Calculated properties

With vdW-DF-cx, we obtain for Pb2SnNb3O9 in P-3m1, No. 164 a calculated energy band gap of 0.00 eV.

Calculations on Ga6PAs3Sb2 in P3m1, No. 156 with GGA-PBE yield a formation energy from the elements of -0.02 eV/atom.

Calculations on ordered HgSe0.5Te0.5 in P-4m2, No. 115 (with the lattice vectors of Cd2SeTe) with GGA-PBEsol yield a lowest zone-centre optic mode frequency (negative when imaginary) of 12.68 1/cm.

Calculations on IrAg in P-6m2 (on the lattice of CoAg) with GGA-PBE yield a DOS within ~0.2 eV of EF of 1.205 states/eV per atom and a ⟨vF⟩ of 3.176 10⁵ m/s.

Calculations on TiTaSiGe in Pmmm, No. 47 (-1.5% (001) biaxial strain) with GGA-PBEsol yield a calculated energy band gap of 0.00 eV.

Calculations on ZrTaCoSi2 in I-4m2, No. 119 (-2% (001) biaxial strain) with GGA-PBE yield a lattice constant a of 3.735 Å, a c of 11.23 Å, a mass per unit volume of 8.212 g/cm³, a mean distance to the closest neighbouring atom of 2.502 Å, a shortest Co–X distance (X in the first shell) of 2.488 Å and a longest Co–X distance (X = first-shell neighbor) of 2.641 Å.

With GGA-PBE, we obtain for ordered NiGe0.25Si0.75 in R3, No. 146 a formation energy from the elements of -0.33 eV/atom.

With GGA-PBE, we obtain for MoZrSe4 in P-6m2, No. 187 (+1% (0001) biaxial strain) a calculated energy band gap of 0.00 eV.

Calculations on Ca2SnPBr3 in P4/mmm, No. 123 (ε_[100] = +0.75%, uniaxial) with SevenNet-l3i5 (machine-learned potential) yield a V/N of 29.7 Å3/atom.

Calculations on ordered Ge0.125Si0.875 in P-43m, No. 215 (-1.2% (001) biaxial strain) with GGA-PBE yield a calculated energy band gap of 0.33 eV.

With LDA, we obtain for GaB3N2P2 in P3m1, No. 156 a DOS within ~0.2 eV of EF of 0.228 states/eV per atom.

With MACE-MPA-0 (machine-learned potential), we obtain for Mg2ZrSiO6 in R3 a VRH shear modulus G of 86.75 GPa, a Young's modulus (Voigt–Reuss–Hill average) of 216.0 GPa, a C11 of 318.1 GPa, a C12 of 128.6 GPa, a C13 of 58.14 GPa and a C33 of 201.0 GPa.

Calculations on MnCoSb2As2 in Pm, No. 6 with GGA-PBEsol yield a calculated energy band gap of 0.00 eV.

With GGA-PBE, we obtain for HfSi3O8 in R3m, No. 160 a formation energy from the elements of -2.76 eV/atom.

With r²SCAN, we obtain for ordered Cd0.25Zn0.75S0.5Se0.5 in R3m, No. 160 (-1.2% (11-20) biaxial strain) a lowest zone-centre optic mode frequency (negative when imaginary) of 36.18 1/cm, a direction-averaged optical dielectric constant of 5.947 and an orientationally averaged refractive index in the long-wavelength limit of 2.439.

With PET-MAD-S 1.6 (machine-learned potential), we obtain for Ti7C3N4 in I4mm, No. 107 (under an applied pressure of 3 GPa) a V/N of 9.7 Å3/atom.